DFT results

Calculations on the recoil ejection of HfF from the surface of (1̄11) surface of monoclinic HfO₂, hydroxylated with 2.3 terminal and 2.3 bridging OH groups per nm², after exchange of OH for F at 3.1 per nm² (Hf at z_top − 2.01 Å (z_top = highest atom), HfF kicked as one unit along the outward normal with its shared ligands, bonded to the surface via 6 Hf-O and 1 F-Hf, A = 1.31 nm², T = 0 K, 20.18 eV recoil, single trajectory, fragment = kicked atoms + ligands that went with them − any that came off) with r2SCAN molecular dynamics (remark: may be off, as the trajectory didn't conserve energy well) yield a total on-site magnetic moment of the departing fragment's atoms at 135.95 fs of 0.00 μB, a total on-site magnetic moment of the departing fragment's atoms at 177.26 fs of 0.00 μB, a total on-site magnetic moment of the departing fragment's atoms at 242.12 fs of 0.00 μB, a total on-site magnetic moment of the departing fragment's atoms at 305.22 fs of 0.00 μB and a total on-site magnetic moment of the departing fragment's atoms at 385.5 fs of 0.00 μB.